Within PBE, GaIn₂YO₆ (R3) (+2% uniaxial strain parallel to [1-100]) is found to have an energy relative to the unstrained cell of 2.490 meV/atom and a uniaxial stress, positive in tension of 3.122 GPa.
Within rev-vdW-DF2, chromium phosphorus tetrasulfide (C2/m) (under biaxial strain of -2.25% in the (001) plane) is found to have a longest distance from Cr to its first shell of neighbours of 2.405 Å and a strain normal to the (001) plane of 2.093 %.